{"compound": "wolframite-type magnesium molybdate", "system": "neutral O vacancy (V(O)), at (0.28, 0.39, 0.06), Wyckoff 4g, in the O-rich regime", "method": "r2SCAN meta-GGA", "E_form [eV]": 4.76}
{"compound": "C3H5NO2SZn", "space_group": "P212121, #19", "system": "neutral C vacancy (V(C)), lattice site 4a (0.16 0.74 0.85), μ_C at the C-rich limit", "method": "r2SCAN+rVV10", "E_form [eV]": 0.24}
{"compound": "Ca1 F6 Ir1", "space_group": "R-3, #148", "system": "neutral Ca vacancy (V(Ca)), Ca-rich", "method": "r2SCAN meta-GGA", "E_form [eV]": 9.66}
{"compound": "L12 PdCu3", "space_group": "Pm-3m, #221", "system": "neutral Cu vacancy (V(Cu)), Cu-rich", "method": "r2SCAN meta-GGA", "E_form [eV]": 1.25}
{"compound": "Ag1 Nb1 O7 Se2", "space_group": "Cmcm, #63", "system": "neutral Nb vacancy (V(Nb)), Nb-rich", "method": "r2SCAN+rVV10", "E_form [eV]": 12.49}
{"compound": "Ge1 Mo1 Zr1", "space_group": "Pnma, #62", "system": "neutral Mo vacancy (V(Mo)), Mo-rich", "method": "r2SCAN meta-GGA", "E_form [eV]": 1.69}
{"compound": "AgNO3", "space_group": "R3c", "system": "neutral N vacancy, N-rich", "method": "r2SCAN meta-GGA", "E_form [eV]": 2.41}
{"compound": "Bi3 Co1", "space_group": "P21/c, #14", "system": "neutral Bi vacancy (V(Bi)), lattice site 4e, (x, y, z) = (0.17, 0.1, 0.13), at the Bi-rich chemical potential", "method": "r2SCAN+rVV10", "E_form [eV]": 0.71}